## Ba2O17P6 (space group P21)
r²SCAN+rVV10 results
magnetization M: 0.00 Bohr magnetons per atom

## AsIn3Se2 (space group I4/mmm)
r²SCAN+rVV10 results
magnetization M: 0.00 Bohr magnetons per atom

## Al10O19Si2 (space group Pm)
r2SCAN results
magnetization M: 0.00 Bohr magnetons per atom

## ruthenium trioxide (space group P6322)
r2SCAN results
magnetization M: 0.00 Bohr magnetons per atom

## In4MgNi (space group Cmcm)
r²SCAN+rVV10 results
magnetization M: 0.00 Bohr magnetons per atom

## Al9Nd2Rh3 (space group Cmcm)
PBEsol results
remark: 4f moments left out
magnetization M: 0.00 Bohr magnetons per atom

## BaHgS4Sn (space group Ama2)
HSE06 results
magnetization M: 0.00 Bohr magnetons per atom

## tetragonal TlInTe2 (space group I4/mcm)
r²SCAN+rVV10 results
magnetization M: 0.00 Bohr magnetons per atom

## Ge3Os2 (space group P-4c2)
r2SCAN results
magnetization M: 0.00 Bohr magnetons per atom

## GaRhZr (space group P-62m)
r2SCAN results
magnetization M: 0.00 Bohr magnetons per atom

## NiPr2Sn6 (space group Amm2)
r2SCAN results
remark: 4f moments left out
magnetization M: 0.00 Bohr magnetons per atom

## Al2Co3Si (space group P4/mmm)
r2SCAN results
magnetization M: 0.24 Bohr magnetons per atom

## BaIn2Pd2 (space group P4/nmm)
r²SCAN+rVV10 results
magnetization M: 0.00 Bohr magnetons per atom

## AlMo4S8 (space group F-43m)
PBEsol results
magnetization M: 0.08 Bohr magnetons per atom

## CdCu2S3SeSn (space group Cm)
HSE06+D3 results
magnetization M: 0.00 Bohr magnetons per atom

## LiNiSnO4 (space group Imma)
r²SCAN+U results
magnetization M: 0.14 Bohr magnetons per atom

## chalcopyrite copper gallium telluride
r²SCAN+rVV10 results
magnetization M: 0.00 Bohr magnetons per atom

## thorium dodecaboride (space group Fm-3m)
r2SCAN results
magnetization M: 0.00 Bohr magnetons per atom

## AsCuO4 (space group C2/c)
r²SCAN+rVV10 results
magnetization M: 0.00 Bohr magnetons per atom

## Ga4Pr9 (space group I4/m)
r2SCAN results
remark: 4f moments left out
magnetization M: 0.00 Bohr magnetons per atom

## Bi4CdSe7 (space group P21/m)
r²SCAN+rVV10 results
magnetization M: 0.00 Bohr magnetons per atom

## half-Heusler PdSnTi
HSE06 results
magnetization M: 0.00 Bohr magnetons per atom

## PdPt2Sb2 (space group R-3m)
r2SCAN results
magnetization M: 0.00 Bohr magnetons per atom

## Cl3InZn (space group P1)
rev-vdW-DF2 results
magnetization M: 0.00 Bohr magnetons per atom